{"compound": "RuRhPtAl3", "space_group": "Amm2", "method": "HSEsol", "theoretical E_gap [eV]": 0.00}
{"compound": "hexagonal BN", "system": "atomically thin sheet, 3-layer", "method": "HSE", "theoretical E_gap [eV]": 5.68, "measured": "BN (hexagonal, P63/mmc): band gap 5.9 eV (monolayer, 298 K, approximate value)"}